Computed values

hybrid DFT (HSE06) predicts that Bi$_{2}$MgCaRb$_{2}$ [P$\bar{4}$m2, tetragonal] has a formation energy of -0.69 eV/atom.
PET-MAD-S 1.6 (machine-learned potential) gives MgPbSeTe [P2/m, monoclinic] a formation energy of -0.85 eV/atom.
PET-MAD-S 1.6 (machine-learned potential) gives ZnBe$_{2}$Mg$_{2}$Te$_{5}$ [R3m, rhombohedral] a formation energy of -0.37 eV/atom.
MS1 gives Nb$_{2}$CrTaC$_{4}$ [C2/m, monoclinic] (remark: doubtful: it includes the strain energy of another functional's geometry) a formation energy of -0.33 eV/atom.
DFT (PBEsol) predicts that Cu$_{5}$U [F$\bar{4}$3m, cubic] has a formation energy of 0.18 eV/atom.
DFT (PBEsol) predicts that AgSbS [Pnma, orthorhombic] has a formation energy of -0.07 eV/atom.
r2SCAN+rVV10+SOC predicts that NbRb$_{3}$Se$_{2}$Te$_{2}$ [Fmm2, orthorhombic] has a formation energy of -1.14 eV/atom.
DFT (PBEsol) gives Mg6Co4ZnCdSi4 [Cm] a formation energy of -0.27 eV/atom.
MACE-MPA-0 (machine-learned potential) predicts that InAgSe$_{2}$ [R$\bar{3}$m, rhombohedral] has a formation energy of -0.35 eV/atom. Experimentally, InAgSe2 (I-42d) has a formation enthalpy of -241.8 kJ/mol, or -0.6265 eV/atom.
DFT (r2SCAN) gives YHf4Mn5 [P4/mmm] (remark: doubtful: it includes the strain energy of another functional's geometry) a formation energy of 0.07 eV/atom.
DFT (LDA) predicts that PtAuNiGa [P4/nmm] (remark: doubtful: it includes the strain energy of another functional's geometry) has a formation energy of -0.28 eV/atom.
DFT (r2SCAN) predicts that NbBSe [R$\bar{3}$m, rhombohedral] (remark: doubtful: it includes the strain energy of another functional's geometry) has a formation energy of -0.91 eV/atom.
DFT (PBEsol) gives Co$_{2}$ReSi [Fm$\bar{3}$m, cubic] a formation energy of 0.03 eV/atom.
MS-B86bl gives NiFe [P42/mmc] (started as P42/mmc) (remark: doubtful: it includes the strain energy of another functional's geometry) a formation energy of -0.08 eV/atom.
DFT (PBEsol) predicts that Fe$_{3}$CrS$_{6}$ [R$\bar{3}$, rhombohedral] has a formation energy of -0.55 eV/atom.
vdW-DF2 gives PtHf$_{3}$S$_{8}$ [P$\bar{3}$m1, trigonal] a formation energy of -1.45 eV/atom.